First-principles data

## GaAlNa2Si4O12 (No. 5)
HSE06 results
remark: doubtful: it includes the strain energy of another functional's geometry
NaAlSi2O6–NaGaSi2O6 mixing energy (C2/c endmembers as reference): 0.524 meV atom⁻¹